- Bi2TeSe2 (Cm, No. 8): SCAN+rVV10 mixing energy relative to Bi2Te3 and Bi2Se3 in the R3m structure -3.293 meV per atom
- Bi2Te2Se (Cm): optB86b-vdW mixing energy relative to Bi2Te3 and Bi2Se3 in the R3m structure 10.09 meV per atom